First-principles data

gaseous VI3, name: vanadium triiodide
functional: binary-encounter-Bethe (BEB) theory on Hartree-Fock orbitals with an ωB97M-V threshold
remark: not checked against measurements; its ionization threshold is unsure
total electron-impact ionization cross section at 10 eV: 0.0765 Å²

gaseous CrO2(NH2)2, name: diamidodioxochromium
functional: binary-encounter-Bethe (BEB) theory on G0W0 levels//ωB97X-D3(BJ)
remark: not checked against measurements; a structure keeps a stray imaginary mode
total electron-impact ionization cross section at 10 eV: 0.0539 Å²
total electron-impact ionization cross section at 12 eV: 0.378 Å²
total electron-impact ionization cross section at 15 eV: 1.48 Å²
total electron-impact ionization cross section at 20 eV: 3.94 Å²
total electron-impact ionization cross section at 30 eV: 7.53 Å²
total electron-impact ionization cross section at 50 eV: 10.9 Å²

gaseous Si(OMe)3(dmp), name: (3-dimethylaminopropyl)trimethoxysilane
functional: binary-encounter-Bethe (BEB) theory on G0W0 levels//ωB97X-D3(BJ)
remark: not checked against measurements
total electron-impact ionization cross section at 10 eV: 0.265 Å²
total electron-impact ionization cross section at 12 eV: 1.16 Å²
total electron-impact ionization cross section at 15 eV: 4.30 Å²
total electron-impact ionization cross section at 20 eV: 11.8 Å²
total electron-impact ionization cross section at 30 eV: 23.1 Å²
total electron-impact ionization cross section at 50 eV: 32.7 Å²

gaseous c-Si6H12, name: cyclohexasilane
functional: binary-encounter-Bethe (BEB) theory on G0W0 levels//ωB97X-D3(BJ)
remark: not checked against measurements
total electron-impact ionization cross section at 10 eV: 0.0964 Å²
total electron-impact ionization cross section at 12 eV: 1.73 Å²
total electron-impact ionization cross section at 15 eV: 6.24 Å²
total electron-impact ionization cross section at 20 eV: 13.5 Å²
total electron-impact ionization cross section at 30 eV: 22.2 Å²
total electron-impact ionization cross section at 50 eV: 26.8 Å²

gaseous NbHEt4, name: tetraethylhydridoniobium
functional: binary-encounter-Bethe (BEB) theory on G0W0 levels//ωB97X-D3(BJ)
remark: not checked against measurements
total electron-impact ionization cross section at 10 eV: 0.745 Å²
total electron-impact ionization cross section at 12 eV: 2.40 Å²
total electron-impact ionization cross section at 15 eV: 6.20 Å²
total electron-impact ionization cross section at 20 eV: 13.7 Å²
total electron-impact ionization cross section at 30 eV: 24.0 Å²
total electron-impact ionization cross section at 50 eV: 31.4 Å²

gaseous Me2S, name: dimethyl sulfide
functional: binary-encounter-Bethe (BEB) theory on G0W0 levels//ωB97X-D3(BJ)
remark: not checked against measurements
total electron-impact ionization cross section at 10 eV: 0.275 Å²
total electron-impact ionization cross section at 12 eV: 0.785 Å²
total electron-impact ionization cross section at 15 eV: 1.86 Å²
total electron-impact ionization cross section at 20 eV: 4.29 Å²
total electron-impact ionization cross section at 30 eV: 7.67 Å²
total electron-impact ionization cross section at 50 eV: 10.2 Å²

gaseous SnMe(SiH3), name: methyl(silyl)tin
functional: binary-encounter-Bethe (BEB) theory on G0W0 levels//ωB97X-D3(BJ)
remark: not checked against measurements
total electron-impact ionization cross section at 10 eV: 0.781 Å²
total electron-impact ionization cross section at 12 eV: 1.83 Å²
total electron-impact ionization cross section at 15 eV: 3.90 Å²
total electron-impact ionization cross section at 20 eV: 7.33 Å²
total electron-impact ionization cross section at 30 eV: 11.3 Å²
total electron-impact ionization cross section at 50 eV: 13.3 Å²

gaseous CuCl(OH2), name: aquachlorocopper
functional: binary-encounter-Bethe (BEB) theory on G0W0 levels//ωB97X-D3(BJ)
remark: not checked against measurements
total electron-impact ionization cross section at 10 eV: 0.156 Å²
total electron-impact ionization cross section at 12 eV: 0.746 Å²
total electron-impact ionization cross section at 15 eV: 1.78 Å²
total electron-impact ionization cross section at 20 eV: 3.35 Å²
total electron-impact ionization cross section at 30 eV: 5.84 Å²
total electron-impact ionization cross section at 50 eV: 8.37 Å²